Calculated properties

4H-SiC, Al–Cl complex (Al$_{\mathrm{Si}}$–Cl$_{\mathrm{C}}$), 4H polytype, charge +1, spin 1/2, on the hexagonal site of C and the hexagonal site of Si, about Cs symmetry, nucleus: C with 4 Si at 1.86 to 1.90 Å, 4.37 Å from the atom with the most spin, mean of 2 alike
functional: PBEsol on HSE06 geometries
carbon-13 contact hyperfine coupling: 23.8 MHz
dipolar part of the ¹³C hyperfine interaction, (A∥ − A$_{iso}$)/2: 0.92 MHz
integrated spin magnetization in the atom's Voronoi volume: 0.012 electrons

diamond (C), Be–Be complex (Be$_{\mathrm{C}}$–Be$_{\mathrm{C}}$), charge 0, spin 1, about C3v symmetry, nucleus: C with 4 C at 1.54 Å, 2.45 Å from the atom with the most spin, mean of 6 alike
functional: DD-PBE0 on HSE06 geometries
carbon-13 contact hyperfine coupling: 6.40 MHz
dipolar part of the ¹³C hyperfine interaction, (A∥ − A$_{iso}$)/2: 2.03 MHz
integrated spin magnetization in the atom's Voronoi volume: 0.028 electrons